{"formula": "Al(dmap)(CH3)2 adsorbed on Al-terminated NiAl(100)", "case": "dmap: 1-dimethylamino-2-propoxide", "xc": "detailed balance with unit sticking on rev-vdW-DF2", "remark": "this method missed its lab check on binding energies; some starts fell apart, so it may be short-lived", "log10(k_des/s⁻¹) at 200 °C": -3.7, "log10(k_des/s⁻¹) at 300 °C": 0.3, "log10(k_des/s⁻¹) at 400 °C": 3.1}
{"formula": "H-terminated Ge(110) (one H per surface Ge atom)", "case": "etch step (*Ge)Ge(OH)3 + H2O(g) + NH3(g) → *GeH + Ge(OH)4(g) + NH3(g) (H2O breaking the last Ge-Ge back bond, with NH3 as the proton's relay; once the site has reacted with 2 H2O), 1.36 nm² supercell", "xc": "RPBE//r²SCAN+rVV10", "remark": "r2SCAN+rVV10 missed its lab check on barriers", "ΔE‡ relative to the adsorbed reactants [eV]": 1.27, "ΔE‡ measured from the separated reactants [eV]": 0.82, "largest forward energy span between any two states of the reaction profile, including desorption [eV]": 1.27}
{"formula": "amorphous Si52N56H16 (a model of Si-rich SiN:H at 13 at.% H concentration)", "case": "one N2 molecule", "xc": "r²SCAN+rVV10", "remark": "not checked against measurements; the glass is a bond-switching model; for the intact gas, which may also react with the glass; may be too low, as a cell with no path isn't counted; in some cells the gas reacts beyond the saddle, or the gas is partly an ion, which semilocal DFT favours", "permeation energy barrier ΔE_perm (top of the easiest pathway through the glass, with the free gas as zero), median value for 3 cells [eV]": 4.28, "E_top − E_gas for permeation, ZPE included (highest point of the easiest path through the glass above the free-gas level, 3-cell median) [eV]": 4.35, "median E_a for diffusion (highest transition state on the easiest route through the glass vs. the most stable site, n = 3 cells) [eV]": 4.44, "ZPE-corrected E_a for diffusion (energy maximum on the lowest-barrier route through the amorphous solid, relative to the deepest site, median of 3 cells) [eV]": 4.48}
{"formula": "uncovered (111) face of copper", "case": "surface Cu atom (bonded to 9 Cu, and to Zr of the adsorbate; 0.1 Å above the adsorbate-free surface's top heavy atom) beside intact adsorbed Zr(NEtMe)4, 0.67 nm⁻² coverage", "xc": "r²SCAN on r²SCAN+rVV10 geometries", "ground-state q_Bader(Cu) [e]": -0.12, "Bader charge of Cu with the core hole (hole charge included) [e]": 0.36}
{"formula": "monoclinic As2Se3", "sg": "P21/c", "case": "I on Se's site, on the 4e site with 2 As neighbours at a mean 2.43 Å, with the pure elements as reservoirs", "xc": "rev-vdW-DF2 with HSE06 band edges", "remark": "not checked against measurements", "formation energy for E_F in the middle of the band gap [eV]": 0.63, "favored charge state for the Fermi level at the gap center [e]": 1}
{"formula": "amorphous In-Ga-Zn oxide (In:Ga:Zn = 1:1:2)", "case": "Ga atom (bonded to 4 O; 2.80 Å from the defect) at interstitial H (charge +1; as a hydroxyl; nearest metals Zn at 2.4 Å, Zn at 2.6 Å, Ga at 2.6 Å, In at 2.8 Å and Ga at 2.8 Å)", "xc": "HSE06 on r²SCAN geometries", "remark": "such values missed their lab check; a learned potential made the glass", "NQCC C_Q for Ga-71 [MHz]": 9.7}
{"formula": "Langmuir–Hinshelwood step MoI4* + Zn* → MoI3* + ZnI* on the (110) surface of Mo precovered with 14.3 Zn per nm²", "case": "1.12 nm² surface supercell", "xc": "harmonic transition-state theory on optB88-vdW//rev-vdW-DF2", "remark": "the same calculation in rev-vdW-DF2 missed its lab check on clean surfaces' barriers; the path's real top is probably higher; only an estimate, as no saddle converged; may be too fast, as any rise to the separated fragments isn't counted", "log10 of the forward rate constant in site⁻¹ s⁻¹ at 200 °C and unit coverages": 9.1, "log10 of the forward rate constant in site⁻¹ s⁻¹ at 300 °C and unit coverages": 9.7, "log10 of the forward rate constant in site⁻¹ s⁻¹ at 400 °C and unit coverages": 10.1}
{"formula": "the gas-phase protolysis Ru(acac)2(CO)2 + HI → Ru(acac)I(CO)2 + Hacac", "case": "Hacac: acetylacetone (enol), acac: acetylacetonate", "xc": "PBE0-D3(BJ)//ωB97X-D3(BJ)", "remark": "the same calculation in ωB97M-V missed its lab check on transition metals' reaction enthalpies", "reaction enthalpy ΔH_r (298 K) [kJ/mol]": 13.9}